First-principles data

## MoWCoNi2Si4 in Cm, no. 8
optB88-vdW results
remark: doubtful: it includes the strain energy of another functional's geometry
excess enthalpy over a mechanical mixture of Imm2 W2CoNi2Si4 and Imm2 Mo2CoNi2Si4: 1.350 meV per atom